Computed values

With hybrid DFT (HSE06), we obtain for Ti_i in monoclinic hafnium dioxide (P21/c) (charge +1, spin 1/2, about Ci symmetry, nucleus: Hf with 7 O at 2.03 to 2.25 Å, 4.95 Å from the atom with the most spin, mean of 2 alike) (remark: hardly checked against measurements for such a metal; the isotropic part lacks core polarization) an isotropic ¹⁷⁷Hf hyperfine coupling a of 3.95 MHz and an axial ¹⁷⁷Hf hyperfine coupling b (A∥ = a + 2b) of 0.34 MHz.